tetragonal tin monoxide, complex formed by an In dopant on a Sn site and a N dopant on an O site, Cs-symmetric defect, net charge -1; PBEsol at r2SCAN's lattice; average N–Sn bond length over 3 bonds to the defect N: 2.155 Å